First-principles data

rhombohedral lanthanum oxyfluoride (R-3m), lanthanum self-interstitial (La(i)) | r2SCAN with HSE06 band edges (remark: further charges may be stable) | unpaired electrons (charge +3) 0.00 | unpaired electrons (charge +2) 1
CaPdIn (Pnma), dilute Y solute | r²SCAN (remark: it replaces Ca) | heat of solution at saturation 0.09 eV | change of volume -2.5 Å³ per solute atom
Ga2GeO5 (Cmcm), gallium self-interstitial (Ga(i)), growth conditions giving the lowest defect formation energy | r2SCAN with HSE06 band edges (remark: further charges may be stable) | formation energy with Fermi level in mid gap -0.33 eV
ZnCd2MgSe4 (I-4), cadmium vacancy (VCd), Wyckoff 2c, x = 0, y = 0.5, z = 0.25 | r2SCAN+rVV10 with HSE06 band edges | transition level above valence band (-1/-2) 1.28 eV | transition level below conduction band (-1/-2) 0.94 eV
TlBr2F (C2/m) | HSE06 | calculated layer band gap 3.04 eV
Ga5Pd(101) (I4/mcm), a half-occupied layer of Ga termination above Ga | r²SCAN | surface energy 0.80 J/m2
GaCrSnO6 (P42nm), (101) surface, ending in O over Cr | r²SCAN | work function 6.81 eV
ordered InSb0.75As0.25(100) (P-43m), a half-occupied layer of SbAs termination above 2 In | r2SCAN+rVV10 | surface energy 0.73 J/m2
2H-molybdenum disulfide (P6_3/mmc), rhodium replacing molybdenum (RhMo) | HSE06 | zero phonon line (electron capture at charge 0) 0.74 eV | relaxation energy (electron capture at charge 0) 0.13 eV | mean phonon energy (electron capture at charge 0) 23 meV | lower bound on the Huang Rhys factor (electron capture at charge 0) 5.6 | classical barrier to nonradiative capture (electron capture at charge 0) 0.70 eV | emission peak if radiative (electron capture at charge 0) 0.61 eV
VZnO3(101) (Cmcm), VZnO3 termination above VZnO3, from the bulk band edges | r2SCAN+U | electron affinity 3.17 eV
antimony trisulfide (P-1), sulfur on the antimony site (SSb), most favourable growth environment for this defect, position 2i, (x, y, z) = (0.06, 0.14, 0.15) | r2SCAN+rVV10 with HSE06 band edges (remark: further charges may be stable) | formation energy with Fermi level in mid gap 1.54 eV
CdAs2 (I4122), Si on As's site | r2SCAN+rVV10 with HSE06 band edges | transition level above valence band (0/-1) 0.01 eV | transition level below conduction band (0/-1) 0.92 eV
FeVO4·H2O (P-1), (1-10) surface, ending in H (out of H2O) over OH (out of H2O) and O | r2SCAN+U | filled surface states above valence top 0.29 eV | tensile surface stress averaged over directions 0.8 N/m
Co2Zr8N(100) (C2/m), Zr termination above Zr and Co | r²SCAN | work function 3.18 eV
ordered Hf0.5Zr0.5O2 (Pc), complex of scandium replacing hafnium and gallium replacing hafnium (ScHf–GaHf), alloy in an ordered configuration | HSE06 | metastable transition level above valence band (-1/-2) 1.15 eV | metastable transition level below conduction band (-1/-2) 4.44 eV | metastable transition level above valence band (-2/-3) 5.54 eV | metastable transition level below conduction band (-2/-3) 0.04 eV
Ag2KSbS4 (I-42m), neutral silver vacancy (VAg), in the silver-rich limit | r2SCAN+rVV10 | unrelaxed formation energy 0.59 eV